DFT results

We ran DFT-r2SCAN on W₂VSnS₈ [No. 44] and found that its density of states within about 0.4 eV of the Fermi level is 0.211 states/eV per atom, its spin polarisation near the Fermi level is 34.32 % and its largest spin moment on one atom is 1.247 μB.

When the (001) surface of Li₉BiSb₂ [No. 71] (13.9 Å film) is calculated with DFT-r2SCAN, the ionization energy is 3.8 eV.

When the (100) surface of Hf₈Sn [No. 139] (14.2 Å film) is calculated with OFR2, the density of states within about 0.2 eV of the Fermi level is 1.102 states/eV per atom.

We ran DFT (LDA) on Liᵢ⁰ in ordered Sn₀.₀₆₂₅Ge₀.₃₇₅Si₀.₅₆₂₅ [No. 6] (32-atom cell, from the pure elements) (remark: doubtful: it includes the strain energy of another functional's geometry) and found that its formation energy is -0.1 eV.